Simulation summary

[DFT (r2SCAN)] Lu3Au3Sb4 (No. 186): density = 10.02 g/cm³, energy above competing phases = 80 meV/atom, cohesive energy = 4.05 eV/atom, states at Fermi level = 0.27 per eV per atom
[DFT (r2SCAN)] La4Ni3Os (No. 25): density = 8.28 g/cm³, energy above competing phases = 53 meV/atom, cohesive energy = 4.91 eV/atom, states at Fermi level = 0.78 per eV per atom
[DFT (r2SCAN)] Hf4TlGaPbN2 (No. 156): density = 12.71 g/cm³, energy above competing phases = 173 meV/atom, cohesive energy = 5.64 eV/atom, states at Fermi level = 0.35 per eV per atom
[r2SCAN+rVV10] K3TlSnO2F4 (No. 41): density = 4.75 g/cm³, energy above competing phases = 68 meV/atom, cohesive energy = 4.05 eV/atom
[DFT (r2SCAN)] NiRu2Os7Cu6Zn2H2 (No. 156): density = 14.44 g/cm³, energy above competing phases = 82 meV/atom, cohesive energy = 5.22 eV/atom, states at Fermi level = 0.49 per eV per atom
[HSEsol] Mg16Ge16Sb31N (No. 3): density = 4.67 g/cm³, energy above competing phases = 122 meV/atom
[DFT (r2SCAN)] GaRe2O6 (No. 162): density = 9.72 g/cm³, energy above competing phases = 104 meV/atom, cohesive energy = 5.58 eV/atom, states at Fermi level = 0.53 per eV per atom
[DFT (r2SCAN)] B2O3 (No. 174), ISPIN = 1: density = 1.70 g/cm³, cohesive energy = 6.68 eV/atom; vs experiment: B2O3 (amorphous, vitreous): density 1.81 g/cm³; B2O3 (phase not stated): cohesive energy 6.18 eV per atom
[DFT (r2SCAN)] Zr2TaC2 (No. 15): density = 8.71 g/cm³, energy above competing phases = 48 meV/atom, cohesive energy = 7.73 eV/atom, states at Fermi level = 0.32 per eV per atom
[DFT (r2SCAN)] Os2TiSi (No. 225): density = 14.02 g/cm³, energy above competing phases = -73 meV/atom, cohesive energy = 7.10 eV/atom, states at Fermi level = 0.01 per eV per atom
[DFT (r2SCAN)] PbGd2ZrO7 (No. 74): density = 7.94 g/cm³, energy above competing phases = 17 meV/atom, cohesive energy = 6.30 eV/atom
[r2SCAN+rVV10] MgCd2Se2S (No. 36): density = 4.61 g/cm³, energy above competing phases = 42 meV/atom, cohesive energy = 3.17 eV/atom